Computed values

[PBEsol] ZnMg5S6 (C2/m): minimum optical phonon frequency ω_min at the Γ point (imaginary modes negative) = 81.71 cm⁻¹, average high-frequency dielectric constant = 6.053, directionally averaged long-wavelength refractive index = 2.460
[EAM (force field)] Ti2W3 (C2/m): minimum optical phonon frequency ω_min at the Γ point (imaginary modes negative) = 97.05 cm⁻¹
[HSE06@PBE] HfOS (P213): theoretical energy band gap = 4.10 eV
[PBEsol] Ta3Ti2V2C7 (R-3m): theoretical energy band gap = 0.00 eV
[PBE] zinc-blende ZnS (F-43m), +1% uniaxial strain along [110]: minimum optical phonon frequency ω_min at the Γ point (imaginary modes negative) = 256.9 cm⁻¹, average high-frequency dielectric constant = 5.929, directionally averaged long-wavelength refractive index = 2.435; vs expt.: unstrained ZnS (sphalerite, F-43m): electronic permittivity 5.2; unstrained ZnS (zincblende, F-43m): refractive index 2.3
[GW (G0W0 from PBE)] ordered W0.5Mo0.5Te2 (Cm): theoretical lowest direct bandgap = 1.238 eV
[PBEsol] Al2NP (P3m1), -1% isotropic strain within the (0001) plane (remark: without LO-TO splitting): highest phonon wavenumber at q = 0 (without LO–TO splitting) = 645 cm⁻¹
[r2SCAN+rVV10] Sn3ZnO4 (P4mm): hole effective mass (harmonic mean over directions) = 0.812 m_0
[PBEsol] NiCoFe (P3m1): density of electronic states g(E) within roughly 0.2 eV on either side of the Fermi level = 1.203 states/eV per atom, mean magnitude of the group velocity on the Fermi surface = 2.477 10⁵ m/s, electron spin polarization in an energy window around E_F = -72.58 %, largest on-site spin moment = 2.536 μ_B
[PBEsol] beta-SnTe, -2% isotropic strain within the (001) plane: strain energy = 11.71 meV/atom, direction-averaged in-plane stress σ_ip (positive for tension) = -3.174 GPa
[HSEsol] ordered Mg0.25Zn0.75Se (Cm): theoretical lowest direct bandgap = 2.547 eV
[LDA] ZrSSe (P3m1): mean atomic volume = 22.3 A^3/atom
[PBEsol] Sn2SrAs2 (R-3m), -0.8% isotropic strain within the (0001) plane: strain energy = 1.180 meV/atom, direction-averaged in-plane stress σ_ip (positive for tension) = -0.857 GPa
[PBEsol] CuSe3 (P4/mmm): mean magnitude of the group velocity on the Fermi surface = 11.78 10⁵ m/s
[LDA] PtSnZr2Se8, freestanding sheet, uniaxial strain of -1.6% parallel to the shortest primitive vector: VBM depth below vacuum = 5.50 eV
[PBE] cubic Cr2CuO4, +0.75% isotropic strain within the (111) plane: net spin moment = 0.71 μB per atom; vs expt.: unstrained Cr2CuO4 (spinel): saturation moment per atom 0.0729 μB